With PBEsol ΔSCF on r²SCAN+rVV10 geometries, we obtain for an N atom (bonded to 2 H and C, and to Ti of the surface) of intact adsorbed MeNH2 on clean TiN(100) surface (areal coverage of 0.86 per square nanometer) (remark: its lab check passed, but had no case like this) a N 1s core-level binding energy (CLBE, Fermi-level reference, aligned to one measured peak) of 400.82 eV and a N 1s binding energy shift relative to the substrate peak of 3.39 eV.
With PBEsol ΔSCF on r²SCAN+rVV10 geometries, we obtain for an N atom (in C6H18N3Sn; bonded to 2 C and Sn; one of 2 alike) of the adsorbed product of the step N-H* + Sn(NMe2)4 → N-Sn(NMe2)3* + HNMe2 on AlN(10-10) with one NH2 adsorbed at each top-layer Al site and one H at each top-layer N site (areal coverage of 1.08 per square nanometer) (remark: its lab check passed, but had no case like this; the product may have lower forms) a BE(N 1s) relative to E_vac of the surface prior to adsorption (single-line experimental calibration) of 401.49 eV and a N 1s binding energy shift relative to the substrate peak of 0.54 eV.